{"compound": "TiCu3Al8", "space_group": "C222", "system": "6 GPa", "method": "r²SCAN", "average volume per atom [Å3/atom]": 14.7}
{"compound": "NiCo2S4", "space_group": "Fd-3m", "system": "-3% (001) biaxial strain, out-of-plane dimension fixed", "method": "GGA-PBEsol", "N(E) within ~0.4 eV of EF [states/eV per atom]": 0.459, "energy relative to the unstrained structure [meV/atom]": 29.58, "mean in-plane normal stress in the tension-positive convention [GPa]": -11.95}
{"compound": "ordered ZnPbS0.5SeTe0.5", "space_group": "Amm2", "method": "r²SCAN", "average volume per atom [Å3/atom]": 30.1}
{"compound": "Mn3FeGe2F12", "space_group": "C2", "system": "using the Mn3FeSn2F12 cell parameters", "method": "PBEsol+DMFT", "largest long-lived d-shell local moment in the paramagnetic state [Bohr magnetons]": 4.914, "maximum instantaneous local moment of a d shell [Bohr magnetons]": 4.922}
{"compound": "AlB2", "space_group": "P6/mmm", "system": "using the MgB2 cell parameters", "method": "r²SCAN", "N(E) within ~0.2 eV of EF [states/eV per atom]": 0.135}
{"compound": "BaPbTiNbO6", "space_group": "I4/mmm", "system": "at 3 GPa", "method": "GGA-PBEsol", "N(E) within ~0.4 eV of EF [states/eV per atom]": 0.225}
{"compound": "Pt5CuP", "space_group": "P4/mmm", "system": "(001) in-plane biaxial strain of +0.75%", "method": "PET-MAD-S 1.6 (machine-learned potential)", "energy relative to the unstrained structure [meV/atom]": 1.695, "mean in-plane normal stress in the tension-positive convention [GPa]": 2.415}
{"compound": "NaIBr2", "space_group": "R-3m", "method": "PBEsol+D3", "remark": "doubtful: it relaxed to a cell whose proportions differ from the given one's by over 8%", "formation energy from the elements [eV per atom]": -1.31}
{"compound": "ScSb3S3Te3", "space_group": "Pm", "method": "HSE06+D3(BJ)", "computed minimum direct energy gap [eV]": 0.960}
{"compound": "AlGa3Sn4S4", "space_group": "Pm", "system": "at 3 GPa", "method": "r2SCAN+rVV10", "remark": "doubtful: the cells may differ in a second way, such as a distortion that only some of them made, so their differences needn't come from the stated change", "N(E) within ~0.4 eV of EF [states/eV per atom]": 0.269}
{"compound": "Co3Pd2Pt3", "space_group": "P3m1", "method": "GGA-PBEsol", "N(E) within ~0.2 eV of EF [states/eV per atom]": 1.039, "spin polarization near the Fermi level [%]": -58.49, "largest single-site spin moment (m_max) [Bohr magnetons]": 2.012}
{"compound": "hexagonal Gd2O3", "method": "GGA-PBEsol", "a-axis lattice constant [Å]": 3.706, "unit-cell parameter c [Å]": 5.835, "mass density [g/cm^3]": 8.675, "average nearest-neighbor distance ⟨dNN⟩ [Å]": 2.299, "minimum first-shell coordination distance d_min of O [Å]": 2.229, "distance from oxygen to the furthest atom in its first coordination sphere [Å]": 2.581, "measured": "Gd2O3 (body-centred cubic, Ia-3): density = 7.407 g/cm³ (288 K)"}
{"compound": "Pd3PtNi6", "space_group": "Cm", "system": "Cm order with 41% unlike pairs", "method": "r2SCAN+rVV10", "N(E) within ~0.4 eV of EF [states/eV per atom]": 0.880, "spin polarization near the Fermi level [%]": -64.55, "largest single-site spin moment (m_max) [Bohr magnetons]": 1.012}
{"compound": "NbSe2", "space_group": "P63mc", "system": "[11-20] axis strained uniaxially by +1%", "method": "BEEF-vdW", "N(E) within ~0.4 eV of EF [states/eV per atom]": 0.749}
{"compound": "MgSnC2N4", "space_group": "R-3m", "method": "GGA-PBEsol", "G_VRH [GPa]": 19.32, "VRH-averaged elastic modulus E [GPa]": 53.45, "stiffness matrix element C11 [GPa]": 80.54, "stiffness matrix element C12 [GPa]": 48.33, "stiffness matrix element C13 [GPa]": 72.17}
{"compound": "GaBSb2", "space_group": "R3m", "method": "GGA-PBEsol", "ΘD (elastic) [K]": 307.4}